formula & space group & case & theory & remark & result \\
\hline
RhTa8 & I4/mmm, No. 139 & (1 0 0)-oriented surface, 9.7 Å film & GGA-PBEsol & - & mean density of states in a window of roughly ±0.2 eV centred on EF 1.029 states/eV per atom \\
BiIn5Mg2 & Pbam, No. 55 & - & HSE & - & mean density of states in a window of roughly ±0.4 eV centred on EF 0.392 states/eV per atom \\
In3Sc4YN8 & P2/m, No. 10 & Va_In^× (site 2 of 2), 32-atom cell & r²SCAN & doubtful: the moment doesn't fit the electron count, so bands are partly filled on this k-mesh & computed width of the largest electronic gap close to EF 1.370 eV; computed electronic gap between occupied and empty levels 0.000 eV \\
HgBaSe2 & Pmc21, No. 26 & Cl_Se (site 4 of 4), 1 in 16 & GGA-PBEsol & doubtful & net spin magnetization integrated over the cell 0.329 μ_B; maximum atom-resolved spin moment 0.043 μ_B \\
PtSrBa & F-43m, No. 216 & Cu_Pt, 1 in 8 & r²SCAN & doubtful & ΔE_sub 2.40 eV \\
Mn3Ta2Ge & R-3m, No. 166 & Va_Ge^×, 24-atom cell & HSE & - & mean density of states in a window of roughly ±0.4 eV centred on EF 0.536 states/eV per atom; spin polarization near EF -16.56 %; net spin magnetization integrated over the cell 26.47 μ_B; maximum atom-resolved spin moment 3.254 μ_B \\
TaHf5C2 & P3m1, No. 156 & Va_C^× (next to 6 Hf), 32-atom cell, from the pure elements & GGA-PBEsol & - & formation enthalpy 2.35 eV \\
YSI & Pmmn, No. 59 & - & rVV10 & - & computed E_gap 2.36 eV \\
MgBe2P2 & P-3m1 & (11-20) surface, 9.1 Å film & BLYP & - & E_vac − E_VBM 4.58 eV \\
Ta2Co3Ru & R-3m & - & PET-OMat-S (machine-learned potential) & - & V/N 13.4 Å^3/atom \\
oP10-FeB4 & - & (0 1 0)-oriented surface, 7.9 Å film & LDA & - & net spin moment 0.06 μB per atom \\
Al6Rh5Pt & Cmmm, No. 65 & - & HSE & doubtful: it includes the strain energy of another functional's geometry & ΔEf -1.30 eV atom⁻¹ \\
Cd4Ge4As7P & R3m, No. 160 & - & GGA-PBEsol & - & ΔEf 0.04 eV atom⁻¹ \\
Zn6Cu2Mn & C2/m, No. 12 & (0 1 0)-oriented surface, 5.7 Å film & GGA-PBEsol & not the ground state & ⟨dNN⟩ 2.561 Å; slab thickness between the outermost nuclei 3.841 Å; shortest interatomic contact 2.514 Å \\
W3MoSeTe7 & P3m1 & I substituting for Te (site 3 of 7), 1 in 21 & LDA & - & computed width of the largest electronic gap close to EF 0.509 eV; computed electronic gap between occupied and empty levels 0.000 eV \\
Zn5Se2Te3 & Imm2, No. 44 & - & Stillinger-Weber (force field) & - & modulus of rigidity (Hill average) 28.56 GPa; VRH Young's modulus 75.28 GPa; ν (Hill average) 0.318; aggregate compressional wave velocity VP 4.403 km/s; transverse acoustic velocity vT in polycrystalline form 2.274 km/s; elastic Debye temperature θD 255.6 K \\